Simulation summary

chalcopyrite BeN2Si, Si-on-N antisite defect (Si_N) by r²SCAN with HSE06 band edges => charge-state transition level (0/+1) referenced to the VBM 2.80 eV, charge-state transition level (0/+1) under the CBM 2.07 eV, charge-state transition level (-1/0) referenced to the VBM 3.80 eV, charge-state transition level (-1/0) under the CBM 1.07 eV
Ge2W [Pnma], (001) surface, outermost layer Ge, subsurface Ge by r2SCAN meta-GGA => change in distance of the outermost Ge atoms from the slab midplane on relaxation -0.88 angstrom